## Tm4Ir7Ge6 (Im-3m)
DFT (r2SCAN) results
mean atomic volume: 16.8 Å^3/atom